According to HSE06+D3(BJ)//r2SCAN+rVV10, Cu_4 on clean β-Si₃N₄(0001) (unreacted with the surface) (remark: the same calculation in r2SCAN+rVV10 missed its lab check; the program warned about an electronic state; the surface is metastable, as it has a lower form) has an energy of the heaped or upright form less the flat-lying form of 0.84 eV.